When the reaction [C2H5O]* + Hf(NEtMe)4 → NEtMe* + [C2H5O]Hf(NEtMe)3 (Hf(NEtMe)4 = tetrakis(ethylmethylamido)hafnium) at a full inhibitor layer of ethanol (bound by EtOH + OH* → C2H5O* + H2O; 5.9 per nm²) on OH-terminated amorphous HfO2 (6.7 OH nm⁻²) (1.19 nm² surface unit cell, gas-phase pressure of 10 Pa) is calculated with transition-state theory on rev-vdW-DF2//r²SCAN+rVV10 (remark: not checked against measurements; crowded by its periodic images; from a constrained structure, not a true saddle; one patch of a glass that a learned potential made; with estimated vibrations), the log10 of the net rate per site in s⁻¹ at 150 °C, for this reaction in the absence of competing ones is -34.5, the log10 of the net rate per site in s⁻¹ at 250 °C, for this reaction in the absence of competing ones is -29.3 and the log10 of the net rate per site in s⁻¹ at 350 °C, for this reaction in the absence of competing ones is -25.7. When the reaction O-H* + SiPh(OMe)3 → O-SiPh(OMe)2* + MeOH (SiPh(OMe)3 = trimethoxy(phenyl)silane) on OH-terminated amorphous Al2O3 (7.2 OH nm⁻²) (lateral cell area: 2.22 nm²) is calculated with ωB97M-V//r²SCAN+rVV10 (remark: r2SCAN+rVV10 missed its lab check on barriers; a higher saddle may lie on the way; an unconfirmed saddle; one patch of a glass that a learned potential made; the saddle may be that of another motion; the slab has a lower form), the energy barrier with respect to the adsorbed state is 1.19 eV and the energy of the transition state with respect to the separated reactants is -0.60 eV. When the reaction RuCpEt(CO)2 → C9H9O2Ru* + H* (by C-H scission, with the H going to the surface's N; RuCpEt(CO)2 = dicarbonyl(cyclopentadienyl)(ethyl)ruthenium) on pristine (100) surface of TiN (lateral cell area: 1.16 nm²) is calculated with r²SCAN+rVV10 (remark: not checked against measurements), the E(adsorbed products) − E(separated reactants) is -0.49 eV. When the reaction MoO2Cl2 → MoO2Cl* + Cl* at a full inhibitor layer of butanethiol (bound by BuSH → C4H9S* + ½ H2; 7.0 per nm²), less one molecule per cell, on clean Rh(111) (0.99 nm² surface unit cell, gas-phase pressure of 10 Pa) is calculated with transition-state theory on rev-vdW-DF2//r²SCAN+rVV10 (remark: not checked against measurements; its electronic state is in doubt; r2SCAN+rVV10's magnetism here may be an artefact; the reference layer relaxed to a lower form; with estimated vibrations), the log10(k/s⁻¹) from the adsorbed state at 400 °C is -1.5.